| Formula | Symmetry | Method | Result |
|---|---|---|---|
| RhBa2SbN | P4/mmm | r2SCAN+rVV10 | colour CIELAB (L*) 72; colour CIELAB (a*) -2; colour CIELAB (b*) 8; colour CIELAB (C*) 9 |
| HoNaCl4 | P2/c | r2SCAN+rVV10 | mean Bader charge (Na) 0.89 e; mean Bader charge (Ho) 2.13 e; mean Bader charge (Cl) -0.76 e |
| Cu2PtMn | P4/mmm | DFT (r2SCAN) | magnetisation 1.03 T; spin polarisation at Fermi level -9 % |
| TiTeSe | P21/m | r2SCAN+rVV10 | unscreened plasma energy of free electrons 1.81 eV; least unscreened plasma energy over polarisations 0.75 eV; lowest plasmon 18.63 eV; sunlight absorbed by an opaque piece 56 %; daylight through a 10 nm film 51 %; width of hyperbolic range 0.00 eV |
| AgAl6 | R-3m | DFT (r2SCAN) | unscreened plasma energy of free electrons 8.61 eV; least unscreened plasma energy over polarisations 7.94 eV; lowest plasmon 15.68 eV; plasmonic quality −ε1/ε2 at 633 nm 1.5; sunlight absorbed by an opaque piece 12 %; daylight through a 10 nm film 9 % |
| Ru4Am3BiO14 | R-3m | DFT (r2SCAN) | plasma frequency 1.15 eV; rms Fermi velocity 1.46 ×10⁵ m/s; resistivity times mean free path 58.7 ×10⁻¹⁶ Ω m²; lowest plasma frequency 1.08 eV; highest plasma frequency 1.27 eV; resistivity times mean free path along best axis 45.5 ×10⁻¹⁶ Ω m² |
| V6CuO15 | P1 | r2SCAN+U | computed band gap 0.0 eV |
| YbCsTe4 | P4/nbm | r2SCAN+rVV10 | states at the Fermi level per eV per atom of its element (Yb 5d) 0.13; states at the Fermi level per eV per atom of its element (Yb 4f) 2.62; states at the Fermi level per eV per atom of its element (Te 5s) 0.004; states at the Fermi level per eV per atom of its element (Te 5p) 0.18 |